1. monoclinic Pb2(CO3)F2 (Cm): r²SCAN+rVV10 volume 15 Å³ per atom